[rev-vdW-DF2] reaction Ru(Me-amd)2(CO)2* → Ru(Me-amd)(CO)2* + Me-amd* on Ru(0001) precovered with 5.7 NH per nm², 1.59 nm² cell, Me-amd: N,N'-dimethylacetamidinate (remark: this method missed its lab check on clean surfaces' barriers): E_TS − E_IS, with the adsorbed reactant as initial state = 0.65 eV, transition-state energy referenced to the vapor-phase reactant = -2.71 eV
[PBEsol on r2SCAN geometries] ZrN in Fm-3m, vacancy-mediated Mg diffusion, substitutional on the Zr site, paired with V_Zr (remark: the same calculation in r2SCAN missed its lab check): E_a for diffusion at constant c_v = 4.22 eV
[r2SCAN on r2SCAN+rVV10 geometries] hydroxylated hexagonal La2O3(0001) (10.0 OH/nm²), C atom (in C2H6AlO; bonded to 2 H, C and Al) of the adsorbed product of the step O-AlEt2* + H2O → O-AlEt(OH)* + C2H6 (earlier: AlEt3 monomer binds at O-H and loses Et as C2H6), θ = 0.83 nm⁻² (remark: one of several forms of this termination; the surface is metastable, as it has a lower form; the product may have lower forms; a little less sure, as it converged slowly): Bader atomic charge q(C) in the core-hole final state, hole charge counted = -1.29 e, extra electrons in the adsorbate's Bader volumes with the core hole relative to the ground state (overestimate of charge transfer) = 0.12
[HSE06 on r2SCAN geometries] amorphous mixed oxide of indium, gallium and zinc in the atomic proportions 1:4:1, O atom (bonded to 2 In and 1 Ga; to 2 In, 1 Ga and 1 Zn without the defect; 2.88 Å from the defect) at interstitial H (charge -1; as a hydroxyl; nearest metals Ga at 2.5 Å, Ga at 2.5 Å, Ga at 2.7 Å, Ga at 2.9 Å and Zn at 2.9 Å) (remark: such values missed their lab check; a learned potential made the glass; metals trap two of the electrons, and in HSE06 such forms are almost never as stable as charge +1; includes a lasting rearrangement of the glass): NQCC C_Q for ¹⁷O = 5.14 MHz
[LAK with a full core hole on r2SCAN geometries] amorphous In-Zn-O with In:Zn = 1:5, O atom (neighbours Zn at 1.93 Å (which has 3 O), Zn at 1.94 Å (4 O), Zn at 2.01 Å (4 O), Zn at 2.13 Å (4 O); 1.95 Å from the defect) at an O vacancy (charge +2; the missing O was bonded to 4 Zn; nearest metals Zn at 2.1 Å, Zn at 2.4 Å, Zn at 2.5 Å, Zn at 3.1 Å and Zn at 3.2 Å), broadening width 1 eV, energies corrected to reproduce the experimental peak in ZnO (remark: not checked against measurements; a learned potential made the glass; includes a lasting rearrangement of the glass): O K-edge XAS peak cross-section (1st of 2 peaks) = 1.14 Mb, X-ray absorption cross-section σ at the 2nd of 2 O K-edge peaks = 0.59 Mb
[r2SCAN+rVV10] vanadium on Mo's site beside O on Te's site in free-standing monolayer 2H-MoTe2 (remark: not checked against measurements): pair binding energy for neutral pair from neutral constituents (energy cost of separating the pair) = 0.28 eV
[r2SCAN+rVV10] α-PdCl2(110) slab, reaction Pd(hfac)* + Cl* → Pd vacancy + PdCl(hfac)(g) at a top Pd atom (originally bonded to 4 Cl), 1.55 nm² surface cell (remark: not checked against measurements): energy required for desorption of the etch product = 3.63 eV
[LAK on r2SCAN geometries] amorphous mixed oxide of indium, gallium and zinc in the atomic proportions 1:2:1, O atom (bonded to 2 In and 2 Ga; 3.52 Å from the defect) at an O vacancy holding one H (charge -1; as H on metal; the missing O was bonded to 2 In, 1 Ga and 1 Zn; nearest metals Zn at 1.9 Å, In at 2.3 Å, In at 2.3 Å, Ga at 2.5 Å and In at 3.4 Å) (remark: such values missed their lab check; a learned potential made the glass; it may ionize in a larger cell; metals trap two of the electrons, and in HSE06 such forms are almost never as stable as charge +1): NQCC C_Q for ¹⁷O = 1.98 MHz